tetragonal Ba₂MnWO₈ in I4̄ / DFT-r2SCAN (remark: the magnetic order is undecided) / magnetic moment per atom 0.1 μB per atom
hexagonal Zr₆AuSn₂ in P6̄2m / r2SCAN+rVV10 / magnetic moment per atom 0.0 μB per atom
monoclinic BaSr₃In₂O₆Cl₂ in P2₁ / DFT-r2SCAN / magnetic moment per atom 0.0 μB per atom
CoSn-type PtTl / DFT-r2SCAN / magnetic moment per atom 0.0 μB per atom
monoclinic TlYCl₆ in P2₁/c / r2SCAN+rVV10 / magnetic moment per atom 0.0 μB per atom
trigonal GeSi₁₁C₁₂ in P31m / r2SCAN+rVV10 / magnetic moment per atom 0.0 μB per atom
Zn₂SiO₄-I / r2SCANh / magnetic moment per atom 0.0 μB per atom
monoclinic Pb₂Mn₃O₈ in C2/m / r2SCAN+U+rVV10 / magnetic moment per atom 0.7 μB per atom